DFT results

compound; case; theory; remark; result
hydroxylated anatase TiO2(001) surface (4.7 terminal OH/nm²); "surface Ti atom (bonded to 5 O, and to O of the adsorbate; 1.6 Å below the adsorbate-free surface's top heavy atom) beside intact adsorbed MeCHO, surface coverage 0.78 nm⁻²"; PBEsol ΔSCF on r2SCAN+rVV10 geometries; "the real surface's full reconstruction is left out; its calibration, in a metal, may not carry over; at best metastable, as a reacted form is lower; less sure for a transition metal in a compound"; Ti 2p3/2 core-level binding energy (CLBE, from the surface's pre-adsorption vacuum level, aligned to one measured peak) 463.01 eV
AlN(10-10) with one NH2 on each surface Al atom and one H on each surface N atom; Ti atom (bonded to 4 Cl, and to 2 N of the surface) of intact adsorbed TiCl4, surface coverage 1.08 nm⁻²; PBEsol ΔSCF on r2SCAN+rVV10 geometries; "its lab check passed, but had no case like this; its calibration, in a metal, may not carry over; less sure, as electrons probably drifted into a level that the hole pulls down; less sure for a transition metal in a compound"; Ti 2p3/2 core-level binding energy (CLBE, from the surface's pre-adsorption vacuum level, aligned to one measured peak) 461.37 eV
bare TiN(100); "surface Ti atom (bonded to 5 N, and to Al of the adsorbate; 0.1 Å below the adsorbate-free surface's top heavy atom) beside the adsorbed product of the step AlMe2Cl → AlMeCl* + Me*, coverage 0.86 per nm²"; r2SCAN ΔSCF on r2SCAN+rVV10 geometries; "its lab check passed, but had no case like this; the program warned about the relaxation's electronic state; its calibration, in a metal, may not carry over; the product may have lower forms"; BE(Ti 2p3/2) relative to the Fermi edge with single-line experimental calibration 454.63 eV
amorphous HfO2 between TiN(001) electrodes; "Ti atom (bonded to 1 H at 1.76 Å and 5 N at 2.03 to 2.15 Å; bonded to the added H; in the electrode's outer plane) at interstitial H (1.6 Å into the amorphous HfO2 from the electrode's outer plane) in a stack"; LAK ΔSCF on r2SCAN geometries; "atoms' shifts narrowly missed their lab check; one small model of the interface; the stack has a lower, rebuilt form; includes a wider rearrangement of the stack; atoms move off their sites"; "Ti 2p3/2 CEBE (zero at E_F, scale calibrated to one measured line) 454.78 eV; Ti 2p BE shift vs. the mean BE inside the defect-free electrode -0.28 eV"
bare C54-TiSi2(001); "surface Ti atom (bonded to 8 Si, and to N of the adsorbate; 0.2 Å above the adsorbate-free surface's top heavy atom) beside intact adsorbed Zr(NMe2)4, coverage 0.64 per nm²"; PBEsol ΔSCF on r2SCAN+rVV10 geometries; "its lab check passed, but had no case like this; the thin slab distorts; the surface is metastable, as it has a lower form; its calibration, in a metal, may not carry over; a bond of the surface opens"; BE(Ti 2p3/2) relative to the Fermi edge with single-line experimental calibration 454.00 eV
TiN(111)/orthorhombic Hf0.5Zr0.5O2/TiN(111) stack; "Ti atom (bonded to 2 O at 1.97 to 2.16 Å, 2 N at 1.99 to 2.05 Å and 1 F at 2.22 Å; bonded to the added F; in the electrode's outer plane that the polarization points towards) at F on O's site (1.1 Å outside the electrode's outer plane that the polarization points towards) in a stack"; PBEsol ΔSCF on r2SCAN geometries; "atoms' shifts narrowly missed their lab check; one small model of the interface; includes a wider rearrangement of the stack; atoms move off their sites; the stack's own moments are left out"; "Ti 2p3/2 CEBE (zero at E_F, scale calibrated to one measured line) 455.11 eV; Ti 2p BE shift vs. the mean BE inside the defect-free electrode -0.46 eV; Ti 2p ΔBE (initial-state part, ref. mean BE inside the electrode without the defect) -0.41 eV; final-state (FS) part of the titanium 2p photoemission shift from the average line inside the electrode before the defect is introduced -0.05 eV"
Ti3AlC(001)/a-HfO2/Ti3AlC(001) stack; "Ti atom (bonded to 1 N at 2.01 Å, 1 O at 2.01 Å, 1 C at 2.08 Å and 2 Al at 2.89 to 3.11 Å; bonded to the added N; in the electrode's outer plane) at interstitial N (0.3 Å outside the electrode's outer plane) in a stack"; PBEsol ΔSCF on r2SCAN geometries; "atoms' shifts narrowly missed their lab check; one small model of the interface; the stack's own moments are left out"; "Ti 2p3/2 CEBE (zero at E_F, scale calibrated to one measured line) 455.17 eV; Ti 2p BE shift vs. the mean BE inside the defect-free electrode 0.56 eV; Ti 2p ΔBE (initial-state part, ref. mean BE inside the electrode without the defect) 0.61 eV; final-state (FS) part of the titanium 2p photoemission shift from the average line inside the electrode before the defect is introduced -0.05 eV"